CsCu<sub>2</sub>NbO<sub>4</sub> (I4/mcm), (310) face by DFT-r2SCAN -> E<sub>surf</sub> 0.05 J m-2
Ti<sub>5</sub>Ta<sub>3</sub>Al<sub>2</sub>B<sub>8</sub>C<sub>2</sub> (P6<sub>3</sub>/mmc), (0001) face by DFT-r2SCAN -> E<sub>surf</sub> 2.44 J m-2
WCoB<sub>3</sub> (Cmcm), (131) face, ISPIN = 1 by DFT-r2SCAN -> E<sub>surf</sub> 1.28 J m-2
Fe<sub>11</sub>B<sub>3</sub> (Fm-3m), (100) face by DFT-r2SCAN -> E<sub>surf</sub> 2.56 J m-2
Cu2PdMoTe4 (P-42m), (111) surface by DFT-r2SCAN (remark: may be polar) -> E<sub>surf</sub> 0.62 J m-2
BeSiAs<sub>2</sub> (P-4m2), (101) face by DFT-r2SCAN (remark: may be polar) -> E<sub>surf</sub> 1.23 J m-2
VWCoNiB<sub>2</sub> (Pmn2<sub>1</sub>), (112) face, ISPIN = 1 by DFT-r2SCAN -> E<sub>surf</sub> 3.35 J m-2
Ba<sub>3</sub>Sn<sub>2</sub>Te<sub>6</sub> (R-3c), (0001) face by DFT-r2SCAN -> E<sub>surf</sub> 0.27 J m-2
Rh2SnAs (P21/c), (010) surface by r2SCAN+rVV10 -> E<sub>surf</sub> 1.54 J m-2
Mg<sub>22</sub>SnTe<sub>24</sub> (Amm2), (100) face by DFT-r2SCAN -> E<sub>surf</sub> 0.34 J m-2
Ca2La2AlSi3 (Imm2), (001) surface by DFT-PBEsol -> E<sub>surf</sub> 0.65 J m-2
Bi4InSe7 (P-3m1), (0001) surface by rev-vdW-DF2 -> E<sub>surf</sub> 0.16 J m-2
Sc<sub>2</sub>GeO<sub>5</sub> (Pnnm), (120) face by DFT-r2SCAN -> E<sub>surf</sub> 1.15 J m-2
Cu<sub>3</sub>Se<sub>2</sub> (Imma), (011) face by DFT-r2SCAN (remark: perhaps lowered by a distortion) -> E<sub>surf</sub> 0.40 J m-2
LiGdHg<sub>16</sub>Be<sub>2</sub>Se<sub>20</sub> (P1), (111) face by r2SCAN+rVV10 -> E<sub>surf</sub> 0.39 J m-2
Ca<sub>15</sub>Mg<sub>6</sub>Sb<sub>4</sub>As<sub>2</sub>S<sub>12</sub> (C2/m), (001) face by r2SCAN+rVV10 -> E<sub>surf</sub> 0.66 J m-2
SnCl<sub>2</sub> (P-3m1), (01-11) face by r2SCAN+rVV10 (remark: perhaps lowered by a distortion) -> E<sub>surf</sub> 0.04 J m-2
Li2HfO3 (C2/c), (11-1) surface by DFT-r2SCAN -> E<sub>surf</sub> 1.22 J m-2
K₂GdBr₅ (Pnma), (210) slab by DFT-r2SCAN -> E<sub>surf</sub> 0.18 J m-2
CoBi<sub>3</sub> (P2<sub>1</sub>/c), (031) face by r2SCAN+rVV10 -> E<sub>surf</sub> 0.34 J m-2
Al3RuO6 (R-3), (11-26) surface by DFT-r2SCAN -> E<sub>surf</sub> 1.97 J m-2
Y6In2HfN9 (P-31m), (11-23) surface by DFT-r2SCAN -> E<sub>surf</sub> 1.35 J m-2
Zr2N3H2 (R-3m), (0001) surface by rev-vdW-DF2 -> E<sub>surf</sub> 0.22 J m-2
Zr<sub>4</sub>N<sub>2</sub>H (C2/m), (101) face by DFT-r2SCAN -> E<sub>surf</sub> 1.93 J m-2
LaCoSi (P213), (100) surface, no spin by DFT-r2SCAN -> E<sub>surf</sub> 1.45 J m-2
ThGeTe (I4/mmm), (001) face by DFT-r2SCAN -> E<sub>surf</sub> 0.25 J m-2
LiMgMnIn<sub>12</sub>Al<sub>2</sub>As<sub>16</sub> (Fmm2), (010) face by r2SCAN+rVV10 -> E<sub>surf</sub> 0.73 J m-2
BiIn2O3F3 (Pnma), (101) surface, another cut by r2SCAN+rVV10 (remark: may be polar) -> E<sub>surf</sub> 1.37 J m-2
Ca<sub>4</sub>In<sub>7</sub>RhO<sub>16</sub> (Pm), (001) face by DFT-r2SCAN -> E<sub>surf</sub> 1.19 J m-2
ScPt5Si (P4/mmm), (111) surface by DFT-r2SCAN -> E<sub>surf</sub> 2.07 J m-2
Rb<sub>2</sub>PtH<sub>4</sub> (P4<sub>2</sub>/mnm), (101) face by DFT-r2SCAN -> E<sub>surf</sub> 0.16 J m-2
ordered Ba<sub>0.75</sub>Sr<sub>0.25</sub>TiO<sub>3</sub> (I4mm), (310) face by DFT-r2SCAN -> E<sub>surf</sub> 1.17 J m-2